dissociation of adsorbed CCO into adsorbed C2 and O on Ru(10-11) by optB88-vdW//rev-vdW-DF2 (remark: not checked against measurements) → reaction energy (each species adsorbed separately) -0.07 eV
dissociation of adsorbed CH3CC into adsorbed CH2CC and H on Mo(110) by rev-vdW-DF2 (remark: not checked against measurements) → reaction energy (each species adsorbed separately) 0.16 eV
reaction Ir(hfac)(CO)2* + H* → Ir(CO)2* + Hhfac* on Ir(111), Hhfac: hexafluoroacetylacetone (enol), hfac: hexafluoroacetylacetonate by optB88-vdW//rev-vdW-DF2 (remark: this method puts whole depositions too far uphill) → reaction energy (each species adsorbed separately) 0.16 eV
methylated a-SiO2 slab modeling SiOCH, bearing 2.8 Si-CH3 groups and 1.4 OH groups per nm², reaction OH* + Hhfac → hfac* + H2O (Hhfac = hexafluoroacetylacetone (enol)), 1.45 nm² surface unit cell by r2SCAN+rVV10 (remark: not checked against measurements; one patch of a glass that a learned potential made; the slab may have a lower form) → reaction energy (from the separated reactants to the adsorbed products) -0.07 eV, reaction energy (from the separated reactants to the separated products) 0.18 eV, desorption energy of the gaseous product 0.25 eV